1. MoF3 (R-3, no. 148): r2SCAN+U maximum magnetic moment on an individual atom 1.78 Bohr magnetons, magnetisation μ_0M 0.00 T, energetic preference for ferromagnetism over the lowest-lying alternative ordering -1 meV per magnetic atom; vs experiment: MoF3 (distorted ReO3 type, R-3c): ordered moment = 3 μB (for Mo)
2. WFeSi (Cmcm, no. 63), no spin: r2SCAN average volume per atom 12.1 Å3/atom
3. V6O13 (C2/m, no. 12): r2SCAN formation energy -2.55 eV/atom; vs experiment: formation enthalpy = -4455 kJ/mol
4. FeO(OH) (Pnma, no. 62): r2SCAN+U formation energy -1.43 eV/atom; vs experiment: formation enthalpy = -559.3 kJ/mol (goethite (α), 298 K)
5. Cu2O(SeO3) (R3m, no. 160): r2SCAN density ρ 4.84 g/cm³, formation energy with respect to competing phases 134 meV atom⁻¹, cohesive energy E_c 3.75 eV/atom
6. Ni3ZnGa2 (P-3m1, no. 164): r2SCAN total magnetic moment per atom 0.00 μB per atom
7. TlBiO2Br2 (Pmmn, no. 59): HSE06 calculated direct band gap 2.06 eV, calculated E_g (with SOC) 1.76 eV
8. CsTiF4 (P4/mmm, no. 123): r2SCAN+rVV10 shear modulus 25 GPa, elastic modulus 65 GPa
9. GaAlTe5 (I-4, no. 82): r2SCAN calculated energy gap 1.52 eV
10. Li2TiO3 (Cmc21, no. 36): r2SCAN+U density ρ 2.75 g/cm³; vs experiment: Li2TiO3 (C2/c): density = 3.46 g/cm³
11. Ba6Fe3Ge5Te5 (R-3m, no. 166): PBE formation energy -1.06 eV/atom
12. NaYSi2O6 (P21/c, no. 14): G0W0 from r2SCAN calculated E_g,dir − E_g (G0W0, no excitonic effects) 0.00 eV
13. YSn3 (Amm2): r2SCAN density ρ 6.84 g/cm³, formation energy with respect to competing phases 118 meV atom⁻¹, cohesive energy E_c 3.84 eV/atom, total density of states (TDOS) at E_F 0.45 per eV per atom
14. KMo2Cl3F4 (C2, no. 5): r2SCAN density ρ 3.44 g/cm³, cohesive energy E_c 4.08 eV/atom
15. Na4Li6Cr5F24 (I41/a, no. 88): r2SCAN+U (remark: the magnetic order is undecided) maximum magnetic moment on an individual atom 3.10 Bohr magnetons, magnetisation μ_0M 0.44 T
16. ZnBe5N4 (P3m1, no. 156), compare: mixture: RPBE RPBE equilibrium volume 7.78 Å3/atom, RPBE formation energy -0.673 eV/atom
17. RbInH2 (Cmcm, no. 63): HSE06 calculated direct band gap 1.50 eV, density ρ 3.46 g/cm³, formation energy with respect to competing phases -36 meV atom⁻¹
18. AgAl3S5 (Cm, no. 8): r2SCANh calculated direct band gap 2.82 eV, density ρ 2.97 g/cm³, formation energy with respect to competing phases 61 meV atom⁻¹
19. TlAgMn2Te4 (I-4): r2SCAN+rVV10 total magnetic moment per atom 0.00 μB per atom
20. rock-salt RbF (Fm-3m): PBE0 calculated energy gap 8.30 eV; vs experiment: band gap = 10.3 eV (NaCl structure)
21. Li3TaS4 (P-43m): PBE average volume per atom 28.4 Å3/atom
22. Pd2Ga (Pnma): r2SCAN density ρ 10.71 g/cm³, formation energy with respect to competing phases -35 meV atom⁻¹, cohesive energy E_c 4.32 eV/atom, total density of states (TDOS) at E_F 0.40 per eV per atom
23. TaW2ReB4 (Pmm2): r2SCAN formation energy -0.41 eV/atom
24. Li6Si2O7 (P-421m, no. 113): r2SCAN+rVV10 density ρ 2.25 g/cm³, formation energy with respect to competing phases 69 meV atom⁻¹, cohesive energy E_c 5.21 eV/atom